DFT results

## Ni2Si in P-62m, (10-10) surface, 22.1 Å film
r²SCAN+rVV10 results
remark: doubtful: it includes the strain energy of another functional's geometry
γ_surf: 2.59 J m⁻²

## SrCaAg₃(010) surface in Cmcm, #63, 13.9 Å film
PET-MAD-S 1.6 (machine-learned potential) results
γ_surf: 0.56 J m⁻²

## Ta5Nb6Pd in Immm, (001) surface, 20.6 Å film
DFT (PBEsol) results
γ_surf: 2.73 J m⁻²

## MnCo(10-10) surface in P-3m1, #164, 4.2 Å film
r2SCAN meta-GGA results
remark: doubtful
γ_surf: 1.31 J m⁻²